[PBEsol] bare monoclinic HfO2(-111), band of the Mo-O stretch of O bonded to Hf and Mo (one mode per cell) at the reacting site after the step MoCl5 → MoCl4* + Cl*, 1.3 nm² cell (remark: the product may have lower forms): bond length averaged over the stretching bonds = 1.752 Å
[PW6B95-D3(BJ)//ωB97X-D3(BJ)] formation of CoOCl2 and N2 from CoCl2 and N2O by gas-phase O-atom transfer (remark: the same calculation in ωB97M-V missed its lab check on activation energies; a far lower saddle may exist): enthalpy of activation at 298 K relative to the separated reactants on the quartet path = 148.3 kJ/mol
[optB88-vdW//rev-vdW-DF2] the reaction CH3CH2CH2* → CH3CH2CH* + H* on Al/Cu-terminated θ-CuAl2(101) (remark: not checked against measurements): ΔE_rxn (species adsorbed separately) = 0.58 eV
[ωB97X-D3(BJ)] transition state of the gas-phase ligand exchange WH2Cp2 + BCl3 → WHCp2Cl + BHCl2, on the singlet potential energy surface: absolute frequency of the imaginary mode = 276 cm^-1, Hirshfeld charge of the first reactant fragment = 0.51 e
[ωB97M-V//ωB97X-D3(BJ)] gaseous ScCl2(OSiMe3), name: dichloro(trimethylsiloxo)scandium: C 2p character of the vertically ionized orbital = 50 %, O 2p character of the vertically ionized orbital = 25 %, Si 3p character of the vertically ionized orbital = 8 %, H 1s character of the vertically ionized orbital = 5 %, Cl 3p character of the vertically ionized orbital = 5 %, rms radius of the orbital vacated by ionization without geometry relaxation = 2.1 Å
[r²SCAN with half a core hole] non-crystalline InGaZnO4 formed by cooling at 3 kelvin per picosecond, O atom (neighbours Ga at 2.11 Å (which has 5 O), In at 2.16 Å (5 O), In at 2.18 Å (5 O), In at 2.20 Å (6 O); 3.09 Å from the defect) at an O vacancy (charge +2; the missing O was bonded to 1 Ga and 2 Zn; nearest metals Zn at 2.1 Å, Ga at 2.1 Å, Zn at 2.9 Å, In at 2.9 Å and Ga at 3.1 Å), 1 eV broadening applied, energy calibrant: measured ZnO peak (remark: such values missed their lab check; a learned potential made the glass; includes a lasting rearrangement of the glass): oxygen K-edge XAS onset (0.25 Mb cross-section threshold) = 531.41 eV, O K-edge XAS centroid (528–548 eV) = 538.64 eV, X-ray absorption peak energy E_p (O K edge, 1st of 3 peaks) = 533.4 eV, energy of the 2nd of 3 peaks in the O K-edge XANES = 539.5 eV, hν at O K-edge XAS peak 3 of 3 = 546.8 eV
[optB88-vdW//rev-vdW-DF2] reaction Ru(C6H6)(chd)* → Ru(chd)* + C6H6* on Ru(0001) precovered with 7.5 CO per nm², 1.59 nm² cell, chd: 1,3-cyclohexadiene (remark: the same calculation in rev-vdW-DF2 missed its lab check on clean surfaces' barriers; the path may rise further; only an estimate, as no saddle converged): activation energy (E_a) relative to the adsorbed reactant state = 0.82 eV
[HSE06-D3(BJ)//r²SCAN+rVV10 with a CCSD(T) cluster correction] hydroxylated α-cristobalite SiO2(101) (4.9 OH/nm², single silanols), etch step (*NH)SiF(CH3)2 + H2O(g) → *NH2 + SiF(CH3)2(OH)(g) (H2O breaking the last Si-N back bond), cell area 1.63 nm² (remark: not checked against measurements): adsorption energy of the pre-reaction complex (negative if exothermic) = -0.51 eV, ΔE_rxn with reactants and products at infinite separation = 0.00 eV, reaction energy from separated reactants to adsorbed products = -0.62 eV, energy required to desorb the volatile reaction product = 0.63 eV
[r²SCAN+rVV10] bare Nb(110), Mo atom (in Cl4Mo; bonded to 4 Cl, and to 4 Nb of the surface) of the adsorbed product of the step MoCl5 → MoCl4* + Cl*, coverage 0.81 per nm² (remark: the product may have lower forms): Mo–Cl bond length = 2.52 Å, shortest adsorbate–surface Mo–Nb distance = 2.58 Å, length of the longest bond from molybdenum to surface niobium = 2.98 Å, vertical distance above the highest heavy atom of the adsorbate-free surface = 2.0 Å
[HISS] interstitial O near the a-ZrO2/a-Al2O3 interface, 2.7 Å from interface 1 in a-ZrO2, coordinated by 1 Al and 1 O in the +2 charge state and by 3 Al in the -2 charge state (remark: one site in one model; the glass itself may hold the carrier; includes a wider rearrangement of the stack; the defect moves or rebonds away from this site; its depth differs with its charge; the same calculation in HSE06 missed its lab check): +2/+1 CTL referenced to the VBM of amorphous ZrO2 = 0.73 eV
[r²SCAN+rVV10] initially bare Au(111), after adsorbing 20.6 F per nm², 0.87 nm² cell (remark: a rebuilt layer, which a real surface needn't reach; from a provisional projection): ⟨ICOHP⟩ of intact Au–Au back bonds prior to surface modification (lifted surface Au bearing 4 added F) = -0.74 eV, average ICOHP of the intact back bonds to Au after modification, for a lifted surface Au atom bonded to 4 added F = -0.07 eV
[rev-vdW-DF2//r²SCAN+rVV10] α-AlF3 (11-20), ligand transfer F* + HI → I* + HF, which hands I to a top Al atom (originally bonded to 5 F), 1.39 nm² supercell (remark: r2SCAN+rVV10 missed its lab check on barriers): E_a from the adsorbed state = 0.45 eV, saddle-point energy relative to the separated reactants = -0.05 eV, reverse barrier from the adsorbed products = 0.49 eV
[PBE0-D3(BJ) on r²SCAN+rVV10 geometries] vitreous LaAlO3, one Ne atom, at one cell's bottleneck, in a ring of 1 Al, 3 La and 4 O atoms, centred 1.43 Å from the nearest atom of the undisturbed glass, closest contact Ne to O 2.36 Å (remark: not checked against measurements; a learned potential made the glass; bonds of the glass change; the top is approximate, as no saddle converged): permeation barrier (highest point on the lowest-barrier path through the glass, relative to the free gas) = 2.23 eV, E_TS − E_min for diffusion (TS: highest point of the easiest path through the glass, min: lowest-energy site) = 1.91 eV
[PBEsol on rescaled r²SCAN geometries] hexagonal Si2 Ta1 (P6_222, no. 180), unsupported nanowire of diameter 0.97 nm with its axis along [10-10], made, Ta14Si28 per period, 42 atoms in total (remark: not checked against measurements; partly reconstructed from the ideal cut): energy ΔE above the bulk crystalline phase (T = 0 K) = 0.870 eV/atom, (E − E_bulk)/A at 0 K (A the nominal surface area) = 2.34 J/m^2
[LAK on r²SCAN geometries] amorphous mixed oxide of indium, gallium and zinc in the atomic proportions 3:2:1, O atom (bonded to 2 In and 1 Ga; 3.76 Å from the defect) at interstitial H (charge +1; as a hydroxyl; nearest metals In at 2.5 Å, In at 2.5 Å, In at 2.6 Å, In at 3.1 Å and Ga at 3.3 Å) (remark: such values missed their lab check; a learned potential made the glass): oxygen-17 quadrupolar coupling C_Q = 4.06 MHz
[PBEsol on r²SCAN geometries] Pd2Si (P-62m), Bi on Si's site, the lowest of the inequivalent sites (remark: not checked against measurements): defect formation energy of dissolved Bi, chemical potentials fixed by bulk Bi and bulk Si = 1.91 eV
[a mean-field microkinetic model on optB88-vdW//rev-vdW-DF2 (worse than guessing on published processes)] thermal ALD of MoSi2 on Si-terminated hexagonal MoSi2(10-11) from Mo((CH3)3CN)2(N(CH3)2)2, then SiH3CH3, doses: 10 Pa for 2 s then 100 Pa for 10 s, with 5 s purges (remark: this model missed its lab check; growth from the precursor alone may be false; the model has no sink for the precursor's carbon, so any that stays limits growth; saturation is unsure, as dense layers rebuild the surface; no growth of MoSi2, with solid SiC favoured; that may be false, as this functional puts deposition too far uphill): net growth per cycle (GPC) of Mo at 400 °C = 0.00 atoms/nm², net growth per cycle (GPC) of Si at 400 °C = 0.00 atoms/nm²
[r²SCAN+rVV10//rev-vdW-DF2] reaction Rh(MeCp)(chd)* → Rh(cyclo[CH2CHCHCHCHCH])(MeCp)* + H* on Rh(111) precovered with 10.2 H per nm², 1.57 nm² cell, chd: 1,3-cyclohexadiene (remark: the same calculation in rev-vdW-DF2 missed its lab check on clean surfaces' barriers; the slab's lower magnetic state isn't used): activation energy (E_a) relative to the adsorbed reactant state = 0.79 eV, change in transition-state energy from the clean surface, with both energies relative to the gas = 0.14 eV
[ωB97X-D3(BJ)] gas-phase reaction HfCpCl3 + cyclo[OSiH2OSiH2OSiH2OSiH2] → Hf(OSiH2OSiH2OSiH2OSiH2(cyclo[CHCHCHCHCH]))Cl3, second reactant: a molecular model of a siloxane ring of four Si; surface modeled: silica (remark: another of the model's groups binds in the highest saddle, which may lie too low): zero-point energy of the singlet transition state relative to the separated reactants = 2.5 kJ/mol
[r²SCAN ΔSCF] amorphous Ga-Zn oxide (Ga:Zn = 1:1), O atom (neighbours Ga at 1.83 Å (which has 4 O), Zn at 1.89 Å (4 O), Zn at 1.90 Å (4 O)), defect-free, quenched sample 3 (remark: not checked against measurements; a learned potential made the glass): O 1s core-level shift (CLS) from the mean O binding energy in the pristine film = -0.24 eV
[r²SCAN+rVV10] AlN(10-10) with coadsorbed NH2 (one on each surface Al) and H (one on each surface N), etch step *Al + *NH + HF(g) + HF(g) → *Al-F + *NH-H + HF(g) (HF splitting its H-F bond over Al and NH, with a second HF as the proton's relay), cell area 0.93 nm² (remark: not checked against measurements; a higher saddle may lie on the way; other bonds change too; the saddle covers only a later part of the step): activation energy barrier with the start of the path taken as zero = 0.56 eV, saddle-point energy relative to the separated-reactant asymptote = -1.66 eV, overall barrier height (greatest energy of any state above any preceding one, desorption steps included) = 1.44 eV
[PBEsol ΔSCF on HSE06 geometries] SiO2 on the polar planes of Al0.25Ga0.75N, N atom (bonded to 1 Al at 1.83 Å and 3 Ga at 1.96 to 2.06 Å; 2.8 Å from the defect's centre; 1.2 Å into the Al0.25Ga0.75N from the interface at the metal face (0001) of Al0.25Ga0.75N) at a Ga dangling bond (backed by three N) with added F (charge 0; 0.2 Å into the Al0.25Ga0.75N from the interface at the metal face (0001) of Al0.25Ga0.75N) in a stack (remark: atoms' shifts narrowly missed their lab check; one small model of the interface): change in the same atom's N 1s binding energy on introducing the defect = 0.37 eV, initial-state contribution to the N 1s core-level shift relative to the same atom without the defect = 0.46 eV, core-hole screening contribution to the N 1s shift with respect to the same atom in the absence of the defect = -0.09 eV
[PW6B95-D3(BJ)//ωB97X-D3(BJ)] complex of TaI4 with GeH3I produced in the gas-phase abstraction reaction between TaI5 and GeH3, multiplicity = 2 (remark: not checked against measurements; strong spin-orbit coupling is left out): ΔH(298 K) relative to separated reactants = -124.3 kJ/mol
[LAK ΔSCF on r²SCAN geometries] amorphous Ga-Zn oxide (Ga:Zn = 1:5), O atom (neighbours Zn at 1.88 Å (which has 4 O), Zn at 1.95 Å (4 O), Zn at 1.99 Å (4 O), Zn at 2.02 Å (4 O); 2.68 Å from the defect) at an O vacancy with one H 2.3 Å away (charge -1; as H on metal; the missing O was bonded to 2 Ga and 1 Zn; the metals nearest to the vacant site are Ga at 1.6 Å, Ga at 1.8 Å, Zn at 2.5 Å, Zn at 2.9 Å and Zn at 3.3 Å) (remark: not checked against measurements; a learned potential made the glass; metals trap two of the electrons, and in HSE06 such forms are almost never as stable as charge +1; without the cell's charged background, about 0.2 eV higher per unit of positive charge): O 1s core-level shift (CLS) from the mean O binding energy in the pristine film = -0.72 eV
[r²SCAN+rVV10] initially bare Al(100), after adsorbing 18.9 N per nm², 1.27 nm² cell (remark: a rebuilt layer, which a real surface needn't reach; from a provisional projection): mean nitrogen–aluminum ICOHP for added nitrogen that is 4-fold coordinated by aluminum and sits over 0.6 Å below at least one of those atoms = -5.29 eV, mean nitrogen–aluminum bond order from ICOBI for added nitrogen that is 4-fold coordinated by aluminum and sits over 0.6 Å below at least one of those atoms = 0.60
[RPBE] isolated Hf adatom at the A-type step (square microfacet) of Pd(111) (remark: the same calculation in r2SCAN+rVV10 missed its lab check on barriers; the adatom is metastable, as it's lower once it enters or rearranges the surface; the slab's magnetism may be an artefact): hop barrier on the terrace at the top of the step = 0.070 eV, edge-diffusion activation barrier at the lower step edge (hop mechanism) = 0.604 eV, E_hop for descent over the step (from the upper edge) = 1.299 eV, Ehrlich–Schwoebel barrier for hopping (step-descent saddle energy minus terrace saddle energy) = 1.228 eV, E_ex for descent of the step (from the upper edge) = 0.185 eV, Schwoebel barrier for exchange at the step edge (descent saddle less terrace saddle) = 0.114 eV
[PBEsol on HSE06 geometries] zinc blende GaP (F-43m, no. 216), sulfur–vacancy defect pair (S_P–V_Ga), charge -1, spin 1/2, about Cs symmetry, nucleus: P with 4 Ga at 2.36 to 2.41 Å, 3.98 Å from the atom with the most spin, mean of 2 alike (remark: the isotropic part lacks core polarization; in a test radical the isotropic part was over 25% off the all-electron value): ³¹P Fermi contact hyperfine constant = 30.8 MHz, anisotropic part of the ³¹P hyperfine tensor, (A∥ − a_iso)/2 = 15.3 MHz
[harmonic transition-state theory on optB88-vdW//rev-vdW-DF2] elementary step Al(CH3CH(CH2)CH3)I* → Al(CH3CH(CH2)CH3)* + I* on Al-terminated D0_23 ZrAl3(110) (remark: the same calculation in rev-vdW-DF2 missed its lab check on barriers): log10 k_f(200 °C) in s⁻¹ = 12.0, log10 k_f(300 °C) in s⁻¹ = 12.1, log10 k_f(400 °C) in s⁻¹ = 12.1, log10 of the reverse rate constant in s⁻¹ at 300 °C, per site at unit coverages = 11.9
[HSE06 on r²SCAN+rVV10 geometries] wurtzite AlN co-doped with 12.5% Mg and 12.5% Hf on the cation sublattice, with the dopants forming complete columns along the c axis, relaxed lattice, Al36Mg6Hf6N48 simulation cell (remark: this method missed its lab check): computed band gap (counting any defect levels) = 4.73 eV
[ωB97M-V//ωB97X-D3(BJ)] gaseous PdCp2, name: bis(cyclopentadienyl)palladium (remark: a ground state's spin is unsure; a structure keeps a stray imaginary mode): ΔE_relax (cation, neutral geometry → cation geometry) = -0.37 eV
[ωB97M-V//ωB97X-D3(BJ)] gas-phase ligand exchange between InH(CH3)2 and AlH3 to form InH2(CH3) and AlH2(CH3) (remark: not checked against measurements): enthalpy of reaction at 298 K = -25.4 kJ/mol, Δ_rG(100 °C, 1 bar) = -33.2 kJ/mol, Δ_rG(200 °C, 1 bar) = -35.4 kJ/mol, Δ_rG(300 °C, 1 bar) = -37.7 kJ/mol, Δ_rG(400 °C, 1 bar) = -40.0 kJ/mol
[RPBE + Boltzmann transport] orthorhombic B6 Nb5 (Cmmm, no. 65), cell chosen so that a < b (remark: the same calculation in r2SCAN missed its lab check): electron-phonon resistivity at 673 K along [100] = 31.5 uOhm cm, ρ_ph along the b axis at 673 K = 35.7 uOhm cm, ρ_ph along the c axis at 673 K = 39.8 uOhm cm, directionally averaged electron-phonon resistivity at 673 K = 35.3 uOhm cm